Simulation summary

With r²SCAN-D4/SMD//B3LYP-D4 with no outer waters, we obtain for the aqueous conversion of [WO(C7H4O3)(OH)2(H2O)] (distorted octahedral, singlet, ligand bound by 1 carboxyl O and 1 phenolic O) to [WO2(C7H5O3)(OH)(H2O)] (octahedral, singlet, ligand bound by 1 carboxyl O and 1 phenolic O, protonated at carboxyl O) (balanced by liquid water; ligand, in any protonation state: salicylate) (remark: not checked against measurements) a ΔG°(25 °C) of -4.9 kJ/mol. Calculations on the aqueous conversion of [In(C2HO4)(H2O)5]²⁺ (octahedral, singlet, ligand bound by 1 carboxyl O, protonated at carboxyl O) to [In(C2HO4)(H2O)4]²⁺ (octahedral, singlet, ligand bound by 2 carboxyl O, protonated at carboxyl O) (balanced by liquid water; ligand, in any protonation state: oxalate) with LC-ωPBE-D3(BJ)/SMD//B3LYP-D4 with no outer waters (remark: not checked against measurements) yield a ΔG°(25 °C) of -2.4 kJ/mol. Calculations on the aqueous conversion of [Ge(C6H4O2)(H2O)] (trigonal pyramidal, singlet, ligand bound by 2 phenolic O) to [Ge(C6H4O2)(H2O)2] (seesaw, singlet, ligand bound by 2 phenolic O) (balanced by liquid water; ligand, in any protonation state: catecholate) with ωB97M-V/SMD//B3LYP-D4 with 12 explicit outer waters and a learned potential's vibrations (remark: not checked against measurements; unsure by about 10 kJ/mol) yield a ΔG°(25 °C) of 30.0 kJ/mol. With r²SCAN-D4/SMD//B3LYP-D4 with no outer waters, we obtain for the aqueous conversion of [Zr(C2O4)2(OH)(H2O)3]⁻ (dodecahedral, singlet, ligand bound by 4 carboxyl O) to [Zr(C2O4)2(OH)(H2O)2]⁻ (pentagonal bipyramidal, singlet, ligand bound by 4 carboxyl O) (balanced by liquid water; ligand, in any protonation state: oxalate) (remark: not checked against measurements) a ΔG°(25 °C) of -10.3 kJ/mol. With LC-ωPBE-D3(BJ)/SMD//B3LYP-D4 with no outer waters, we obtain for the aqueous conversion of [Ca(C6H5O2)(H2O)5]⁺ (pentagonal bipyramidal, singlet, ligand bound by 1 phenolic O and 1 phenolic OH, protonated at coordinated phenolic O) to [Ca(C6H5O2)(H2O)4]⁺ (octahedral, singlet, ligand bound by 1 phenolic O and 1 phenolic OH, protonated at coordinated phenolic O) (balanced by liquid water; ligand, in any protonation state: catecholate) (remark: not checked against measurements) a ΔG°(25 °C) of 2.2 kJ/mol. With ωB97M-V/SMD//B3LYP-D4 with 12 explicit outer waters and a learned potential's vibrations, we obtain for the aqueous conversion of [Mn(C2H3O2)2(H2O)3] (octahedral, sextet, ligand bound by 3 carboxyl O) to [Mn(C2H3O2)2(H2O)4] (octahedral, sextet, ligand bound by 2 carboxyl O) (balanced by liquid water; ligand, in any protonation state: acetate) (remark: not checked against measurements; unsure by about 10 kJ/mol; a structure keeps a stray imaginary mode) a ΔG°(25 °C) of 11.0 kJ/mol. Calculations on the aqueous conversion of [TeO(HO2)(OH)2]⁻ (seesaw, singlet, ligand bound by 1 O, protonated at O) to [TeO2(HO2)]⁻ (trigonal pyramidal, singlet, ligand bound by 1 O, protonated at O) (balanced by liquid water; ligand, in any protonation state: peroxide) with r²SCAN-D4/SMD//B3LYP-D4 with no outer waters (remark: not checked against measurements) yield a ΔG°(25 °C) of 11.2 kJ/mol. With ωB97M-V/SMD//B3LYP-D4 with 12 explicit outer waters and a learned potential's vibrations, we obtain for the aqueous conversion of [Pb(C3H3O4)(H2O)3]⁺ (seesaw, singlet, ligand bound by 1 carboxyl O, protonated at carboxyl O) to [Pb(C3H3O4)(H2O)5]⁺ (trigonal prismatic, singlet, ligand bound by 1 carboxyl O, protonated at carboxyl O) (balanced by liquid water; ligand, in any protonation state: malonate) (remark: not checked against measurements; unsure by about 10 kJ/mol) a ΔG°(25 °C) of 6.0 kJ/mol. Calculations on the aqueous conversion of [Co(C4H5O6)(H2O)4]²⁺ (octahedral, singlet, ligand bound by 1 alcohol OH and 1 carboxyl O, protonated at alcohol O, carboxyl O and coordinated alcohol O) to [Co(C4H5O6)(H2O)5]²⁺ (octahedral, quintet, ligand bound by 1 carboxyl O, protonated at alcohol O and carboxyl O ×2) (balanced by liquid water; ligand, in any protonation state: L-tartrate) with PBE0-D3(BJ)/SMD//B3LYP-D4 with no outer waters (remark: not checked against measurements) yield a ΔG°(25 °C) of 6.6 kJ/mol. With PBE0-D3(BJ)/SMD//B3LYP-D4 with no outer waters, we obtain for the aqueous conversion of [Zr(H3SiO4)(OH)2(H2O)3]⁺ (distorted octahedral, singlet, ligand bound by 1 O, protonated at O ×3) to [Zr(H3SiO4)(OH)2(H2O)5]⁺ (dodecahedral, singlet, ligand bound by 1 O, protonated at O ×3) (balanced by liquid water; ligand, in any protonation state: silicate) (remark: not checked against measurements) a ΔG°(25 °C) of 50.4 kJ/mol. With ωB97M-V/SMD//B3LYP-D4 with no outer waters, we obtain for the aqueous conversion of [V(NH2OH)(H2O)5]³⁺ (octahedral, triplet, ligand bound by 1 O on N, protonated at amine N) to [V(NH2OH)(H2O)6]³⁺ (capped trigonal prismatic, triplet, ligand bound by 1 O on N, protonated at amine N) (balanced by liquid water; ligand, in any protonation state: hydroxylamine) (remark: not checked against measurements) a ΔG°(25 °C) of 36.4 kJ/mol. With ωB97M-V/SMD//B3LYP-D4 with no outer waters, we obtain for the aqueous conversion of [Ba(C6H5O7)(H2O)5]⁻ (distorted dodecahedral, singlet, ligand bound by 1 alcohol OH and 2 carboxyl O, protonated at coordinated alcohol O) to [Ba(C6H5O7)(H2O)4]⁻ (capped trigonal prismatic, singlet, ligand bound by 1 alcohol OH and 2 carboxyl O, protonated at coordinated alcohol O) (balanced by liquid water; ligand, in any protonation state: citrate) (remark: not checked against measurements) a ΔG°(25 °C) of 6.8 kJ/mol. With r²SCAN-D4/SMD//B3LYP-D4 with no outer waters, we obtain for the aqueous conversion of [Zr(C8H4O4)(OH)2(H2O)3] (capped octahedral, singlet, ligand bound by 2 carboxyl O) to [Zr(C8H5O4)(OH)3(H2O)2] (octahedral, singlet, ligand bound by 1 carboxyl O, protonated at carboxyl O) (balanced by liquid water; ligand, in any protonation state: phthalate) (remark: not checked against measurements) a ΔG°(25 °C) of 4.4 kJ/mol. Calculations on the aqueous conversion of [Fe(NO3)2(H2O)3] (pentagonal bipyramidal, quintet, ligand bound by 4 O) to [Fe(NO3)2(H2O)2] (octahedral, quintet, ligand bound by 4 O) (balanced by liquid water; ligand, in any protonation state: nitrate) with PBE0-D3(BJ)/SMD//B3LYP-D4 with no outer waters (remark: not checked against measurements) yield a ΔG°(25 °C) of 14.6 kJ/mol. With ωB97M-V/SMD//B3LYP-D4 with 12 explicit outer waters and a learned potential's vibrations, we obtain for the aqueous conversion of [Mn(C6H4O2)2(H2O)]²⁻ (trigonal bipyramidal, sextet, ligand bound by 4 phenolic O) to [Mn(C6H4O2)2(H2O)2]²⁻ (octahedral, sextet, ligand bound by 4 phenolic O) (balanced by liquid water; ligand, in any protonation state: catecholate) (remark: not checked against measurements; unsure by about 10 kJ/mol) a ΔG°(25 °C) of 12.0 kJ/mol. Calculations on the aqueous conversion of [Ce(NO3)(H2O)7]²⁺ (capped square antiprismatic, doublet, ligand bound by 2 O) to [Ce(NO3)(H2O)6]²⁺ (dodecahedral, doublet, ligand bound by 2 O) (balanced by liquid water; ligand, in any protonation state: nitrate) with PBE0-D3(BJ)/SMD//B3LYP-D4 with no outer waters (remark: not checked against measurements) yield a ΔG°(25 °C) of -2.1 kJ/mol. With r²SCAN-D4/SMD//B3LYP-D4 with no outer waters, we obtain for the aqueous conversion of [Ce(H2PO4)3(H2O)6] (tricapped trigonal prismatic, doublet, ligand bound by 3 phosphoryl O, protonated at phosphoryl O ×6) to [Ce(H2PO4)3(H2O)5] (square antiprismatic, doublet, ligand bound by 3 phosphoryl O, protonated at phosphoryl O ×6) (balanced by liquid water; ligand, in any protonation state: phosphate) (remark: not checked against measurements; Ce's f orbital was held fixed, which can move it by several kJ/mol) a ΔG°(25 °C) of 14.8 kJ/mol. With r²SCAN-D4/SMD//B3LYP-D4 with no outer waters, we obtain for the aqueous conversion of [Fe(C6H5O2)(H2O)4]⁺ (octahedral, quintet, ligand bound by 1 phenolic O and 1 phenolic OH, protonated at coordinated phenolic O) to [Fe(C6H5O2)(H2O)5]⁺ (octahedral, quintet, ligand bound by 1 phenolic O, protonated at phenolic O) (balanced by liquid water; ligand, in any protonation state: catecholate) (remark: not checked against measurements) a ΔG°(25 °C) of 5.8 kJ/mol. With PBE0-D3(BJ)/SMD//B3LYP-D4 with no outer waters, we obtain for the aqueous conversion of [Ce(C5H7O2)(OH)(H2O)6]²⁺ (tricapped trigonal prismatic, singlet, ligand bound by 2 carbonyl O) to [Ce(C5H7O2)(OH)(H2O)4]²⁺ (capped trigonal prismatic, singlet, ligand bound by 2 carbonyl O) (balanced by liquid water; ligand, in any protonation state: acetylacetonate) (remark: not checked against measurements) a ΔG°(25 °C) of -15.1 kJ/mol. Calculations on the aqueous conversion of [RuO2(C2H3O2)(OH)(H2O)] (trigonal bipyramidal, triplet, ligand bound by 1 carboxyl O) to [RuO2(C2H3O2)(OH)(H2O)] (trigonal bipyramidal, singlet, ligand bound by 1 carboxyl O) (ligand, in any protonation state: acetate) with LC-ωPBE-D3(BJ)/SMD//B3LYP-D4 with no outer waters (remark: not checked against measurements) yield a ΔG°(25 °C) of 7.2 kJ/mol. Calculations on the aqueous conversion of [Zn(C6H6NO6)(H2O)2]⁻ (distorted octahedral, singlet, ligand bound by 1 amine N and 3 carboxyl O) to [Zn(C6H6NO6)(H2O)3]⁻ (octahedral, singlet, ligand bound by 1 amine N and 2 carboxyl O) (balanced by liquid water; ligand, in any protonation state: nitrilotriacetate) with LC-ωPBE-D3(BJ)/SMD//B3LYP-D4 with no outer waters (remark: not checked against measurements) yield a ΔG°(25 °C) of 30.0 kJ/mol. Calculations on the aqueous conversion of [Bi(C4H5O6)(H2O)7]²⁺ (square antiprismatic, singlet, ligand bound by 1 carboxyl O, protonated at alcohol O ×2 and carboxyl O) to [Bi(C4H5O6)(H2O)5]²⁺ (pentagonal bipyramidal, singlet, ligand bound by 1 alcohol OH and 1 carboxyl O, protonated at alcohol O, carboxyl O and coordinated alcohol O) (balanced by liquid water; ligand, in any protonation state: L-tartrate) with PBE0-D3(BJ)/SMD//B3LYP-D4 with no outer waters (remark: not checked against measurements) yield a ΔG°(25 °C) of 7.8 kJ/mol. Calculations on the aqueous conversion of [Y(HSO4)(H2O)8]²⁺ (tricapped trigonal prismatic, singlet, ligand bound by 1 sulfuryl O, protonated at sulfuryl O) to [Y(HSO4)(H2O)7]²⁺ (dodecahedral, singlet, ligand bound by 1 sulfuryl O, protonated at sulfuryl O) (balanced by liquid water; ligand, in any protonation state: sulfate) with ωB97M-V/SMD//B3LYP-D4 with no outer waters (remark: not checked against measurements) yield a ΔG°(25 °C) of -14.9 kJ/mol. Calculations on the aqueous conversion of [Zr(C6H10NO4)(OH)(H2O)2] (capped octahedral, singlet, ligand bound by 2 alcohol O, 1 amine N and 1 carboxyl O) to [Zr(C6H10NO4)(OH)(H2O)] (octahedral, singlet, ligand bound by 2 alcohol O, 1 amine N and 1 carboxyl O) (balanced by liquid water; ligand, in any protonation state: bicinate) with LC-ωPBE-D3(BJ)/SMD//B3LYP-D4 with no outer waters (remark: not checked against measurements) yield a ΔG°(25 °C) of -2.8 kJ/mol. Calculations on the aqueous conversion of [Bi(C4H3O6)(H2O)3] (roughly octahedral, singlet, ligand bound by 1 alcohol O and 2 carboxyl O, protonated at alcohol O) to [Bi(C4H3O6)(H2O)2] (square pyramidal, singlet, ligand bound by 1 alcohol O and 2 carboxyl O, protonated at alcohol O) (balanced by liquid water; ligand, in any protonation state: L-tartrate) with LC-ωPBE-D3(BJ)/SMD//B3LYP-D4 with no outer waters (remark: not checked against measurements) yield a ΔG°(25 °C) of -7.3 kJ/mol. With ωB97M-V/SMD//B3LYP-D4 with no outer waters, we obtain for the aqueous conversion of [Sn(C2H8N2)(C2H9N2)(OH)]²⁺ (distorted seesaw, singlet, ligand bound by 3 amine N, protonated at amine N) to [Sn(C2H8N2)2]²⁺ (seesaw, singlet, ligand bound by 4 amine N) (balanced by liquid water; ligand, in any protonation state: ethylenediamine) (remark: not checked against measurements) a ΔG°(25 °C) of -18.9 kJ/mol. With r²SCAN-D4/SMD//B3LYP-D4 with no outer waters, we obtain for the aqueous conversion of [Zr(P2O7)(H2O)6] (square antiprismatic, singlet, ligand bound by 2 phosphoryl O) to [Zr(HP2O7)(OH)(H2O)4] (pentagonal bipyramidal, singlet, ligand bound by 2 phosphoryl O, protonated at phosphoryl O) (balanced by liquid water; ligand, in any protonation state: pyrophosphate) (remark: not checked against measurements) a ΔG°(25 °C) of -14.6 kJ/mol. With PBE0-D3(BJ)/SMD//B3LYP-D4 with no outer waters, we obtain for the aqueous conversion of [Ru(NH3)4(H2O)2]⁴⁺ (octahedral, triplet) to [Ru(NH3)4(H2O)3]⁴⁺ (capped trigonal prismatic, singlet) (balanced by liquid water) (remark: not checked against measurements) a ΔG°(25 °C) of 31.4 kJ/mol. With PBE0-D3(BJ)/SMD//B3LYP-D4 with no outer waters, we obtain for the aqueous conversion of [In(C10H13N2O8)(H2O)] (capped trigonal prismatic, singlet, ligand bound by 2 amine N and 4 carboxyl O, protonated at carboxyl O) to [In(C10H13N2O8)(H2O)2] (capped octahedral, singlet, ligand bound by 2 amine N and 3 carboxyl O, protonated at carboxyl O) (balanced by liquid water; ligand, in any protonation state: ethylenediaminetetraacetate) (remark: not checked against measurements) a ΔG°(25 °C) of 21.0 kJ/mol. Calculations on the aqueous conversion of [WCl(OH)4(H2O)]⁻ (octahedral, triplet) to [WCl(OH)4]⁻ (trigonal bipyramidal, triplet) (balanced by liquid water) with ωB97M-V/SMD//B3LYP-D4 with no outer waters (remark: not checked against measurements) yield a ΔG°(25 °C) of 0.7 kJ/mol. Calculations on the aqueous conversion of [MoO3(HPO4)]²⁻ (tetrahedral, singlet, ligand bound by 1 phosphoryl O, protonated at phosphoryl O) to [MoO3(HPO4)(H2O)]²⁻ (octahedral, singlet, ligand bound by 2 phosphoryl O, protonated at phosphoryl O) (balanced by liquid water; ligand, in any protonation state: phosphate) with r²SCAN-D4/SMD//B3LYP-D4 with no outer waters (remark: not checked against measurements) yield a ΔG°(25 °C) of 12.6 kJ/mol. Calculations on the aqueous conversion of [Pb(C2H3O2)(OH)(H2O)] (roughly seesaw, singlet, ligand bound by 2 carboxyl O) to [Pb(C2H3O2)(OH)] (trigonal pyramidal, singlet, ligand bound by 2 carboxyl O) (balanced by liquid water; ligand, in any protonation state: acetate) with ωB97M-V/SMD//B3LYP-D4 with no outer waters (remark: not checked against measurements) yield a ΔG°(25 °C) of -1.7 kJ/mol.